1. Sn2Pb2SeS3 (I4/mmm): DFT-PBEsol (remark: doubtful: the cell and its end members may not have kept one structure) energy of mixing ΔE_mix (reference states: SnPbSe2 and SnPbS2, both in space group P4/mmm) 4.288 meV atom⁻¹
2. Pb2Sn2Se3S (I4/mmm): DFT-PBEsol (remark: doubtful: the cell and its end members may not have kept one structure) energy of mixing ΔE_mix (reference states: SnPbSe2 and SnPbS2, both in space group P4/mmm) 4.308 meV atom⁻¹